{"formula": "S at the O site near the interface of a-HfO2 on ML WS2", "case": "distance to interface 1 = 0.7 Å, in a-HfO2, Hf coordination number 2", "xc": "HSE06+D3(BJ)", "remark": "one site in one model; shallow levels aren't counted", "most stable charge state for EF at the valence band maximum of monolayer WS2 [e]": 2, "energetically favored charge state for a Fermi energy at the bottom of the conduction band of single-layer WS2 [e]": 0.00}